Q: What does DFT-HSE06 give for a two-dimensional structure of HfTiSiGeTe8 (remark: doubtful)?
A: The IP is 5.08 eV.